| formula | symmetry | system | theory | remark | result |
|---|---|---|---|---|---|
| zero-bias junction of FE Hf0.5Zr0.5O2(001) (Pca2_1) with Ti-terminated TiC(111) on both sides | - | 8 cation planes thick, ordered alloy, rock-salt TiC strained to fit the film, abrupt single-domain model, polarization counted from cubic fluorite | LDA on r2SCAN+rVV10 geometries | not checked against measurements; the film became distorted at an interface | out-of-plane electric field in the film (negative if it opposes the polarization) -2.2 MV/cm |
| clean β-Ga2O3(010) surface | - | Si atom (in SiH3; bonded to 3 H, and to O of the surface) of reacted SiH4 (split into SiH3 (on O) and H (on Ga)), coverage 0.73 per nm² | PBEsol ΔSCF on r2SCAN+rVV10 geometries | not checked against measurements; the surface is metastable, as it has a lower form; other products may be lower | core-level Si 2p3/2 binding-energy shift (relative to Si bonded to 4 H in gaseous SiH4) -0.10 eV |
| Al-terminated Ni2Al3(10-11) with adsorbed Al(C2H5)2(acac) | - | acac: acetylacetonate | rev-vdW-DF2 | this method missed its lab check on binding energies | harmonic free energy of adsorption at 10 Pa (200 °C) -1.21 eV; harmonic free energy of adsorption at 10 Pa (300 °C) -0.87 eV; harmonic free energy of adsorption at 10 Pa (400 °C) -0.55 eV |
| fully NH-covered TiN(111), with NH on the N sites that continue the bulk lattice | - | C atom (bonded to 2 C and O) of intact adsorbed hexafluoroacetylacetone (enol), coverage 1.08 per nm² | PBEsol ΔSCF on r2SCAN+rVV10 geometries | its lab check passed, but had no case like this; an idealized termination; a bond of the surface opens | core-level C 1s binding energy (from the Fermi level, calibrated to one measured line) 286.23 eV |
| near-interface N dangling bond with mixed back bonds (two Ga, one Al) for Si3N4 on polar-oriented Al0.25Ga0.75N | - | 0.9 Å into the Al0.25Ga0.75N from interface 2, the N face, (000-1), of Al0.25Ga0.75N against Si3N4, total charge +1, reaction: N-H + H on an anion → bare N + H2 | r2SCAN + harmonic transition-state theory | one path at one site in one model; only H's modes are counted; no tunnelling; not checked against measurements | kinetic isotope effect on the forward rate, hydrogen over deuterium (at 125 °C) 10.3; kinetic isotope effect on the forward rate, hydrogen over deuterium (at 400 °C) 3.7 |
| fluorinated monoclinic HfO2(001) surface with 7.6 bridging F atoms per nm² | - | C atom (bonded to 2 H and 2 C; one of 2 alike) of intact adsorbed Ru(EtCp)2, coverage 0.95 per nm² | r2SCAN on r2SCAN+rVV10 geometries | one of several forms of this termination; the surface is metastable, as it has a lower form | Bader charge of C (ground state) 0.09 e; Bader charge of C (with the core hole, counting its charge) -1.07 e; adsorbate's gain of Bader electrons with the core hole (which overstates the charge transfer) 0.06 |
| splitting of adsorbed CN into C and N adatoms on Al/Ru-terminated RuAl(110) | - | - | harmonic transition-state theory on r2SCAN+rVV10//rev-vdW-DF2 | the same calculation in rev-vdW-DF2 missed its lab check on barriers; the surface itself rearranges; the slab's lower magnetic state isn't used | log10 of the forward rate constant in s⁻¹ (200 °C) -2.6; log10 of the forward rate constant in s⁻¹ (300 °C) 0.1; log10 of the forward rate constant in s⁻¹ (400 °C) 1.9; log10 of the backward rate constant in s⁻¹ (300 °C, per site at unit coverages) -6.0 |
| NiSi | Pnma | As-C pair (As on Si's site and C off-centre on a vacant Ni site), MnP type structure, 96-site supercell, 1.97 Å apart, on lattice sites 2.26 Å apart, sharing no host neighbours, C beside 3 Si and 1 Ni | DFT-r2SCAN | - | change in the relaxation volume on pairing 0.2 Å³; largest displacement of a host atom 0.19 Å; Bader charge of As 0.26 e; shortest As-Ni distance 2.28 Å; displacement of As off the lattice site 0.65 Å; Bader charge of C -2.15 e |
| amorphous oxide with a metal composition of In:Ga:Zn = 1:4:1 | - | Ga atom (bonded to 4 O at 1.81 to 1.92 Å) (the higher in coupling of 2 such), defect-free, quenched sample 3 | DFT-r2SCAN | such values missed their lab check; a learned potential made the glass | quadrupole coupling C_Q of ⁷¹Ga 25.7 MHz; field-gradient asymmetry η 0.34 |
| ZrC | Fm-3m | Cd migration by the vacancy mechanism, on Zr's site, paired with a vacancy of Zr | optB86b-vdW on r2SCAN geometries | not checked against measurements; an upper bound; a lower path may be missing; activation energies built on it missed their lab check | migration barrier (in all three dimensions) 5.15 eV; top of the highest hop in which the guest moves (above the lowest guest-vacancy pair) 3.56 eV |
| H diffusion along the coincidence interface of Ru(0001) with N-terminated TiN(111) | - | matched at 16:13 surface cells, rotated by 13.9°, TiN strained by 0.3% and 0.3% | RPBE | the same calculation in r2SCAN missed its lab check; an idealized interface | activation energy including any defect formation (along [2-1-10]) 0.63 eV; activation energy including any defect formation (along [01-10]) 0.63 eV; activation energy in the easiest direction minus the bulk's 0.13 eV; activation energy in the easiest direction minus the bulk's, plus the segregation energy 0.16 eV |
| gaseous CoCp(CO)(thf)⁻ | - | in loosely held pieces, anion of: carbonyl(cyclopentadienyl)(tetrahydrofuran)cobalt | ωB97M-V//ωB97X-D3(BJ) | spin-contaminated | ground-state spin multiplicity 2 |